Simulation summary

[PET-OMAD-S (machine-learned potential)] NbHfC2 [Pmmn]: lowest optical phonon at the zone centre (negative if imaginary) = 126.5 cm⁻¹
[MACE-MPA-0 (machine-learned potential)] SrMgIrGa [R3m]: volume = 23.9 Å³ per atom
[DFT (r2SCAN)] CsLuInF7 [Amm2]: density = 5.643 g/cm³, mean distance to the nearest neighbour = 2.230 Å, lattice constant a = 4.269 Å, lattice constant b = 6.772 Å, lattice constant c = 11.31 Å, mean distance from the In site to its 7 nearest neighbours = 2.151 Å
[DFT (r2SCAN)] SnCdK2S4 [I-42m]: lowest optical phonon at the zone centre (negative if imaginary) = 67.08 cm⁻¹, mean electronic relative permittivity = 4.492, long-wavelength refractive index (mean over directions) = 2.119, birefringence (extraordinary less ordinary index) = 0.275